formula; space group; functional; result
tetragonal MgCuSi; P4/nmm; r²SCAN; "dip position in the reflection spectrum 550 nm; reflectance R(λ_dip) 19 %"
monoclinic Tl2MnNpTe4; P2/m; r²SCAN+rVV10; calculated bandgap energy 0.0 eV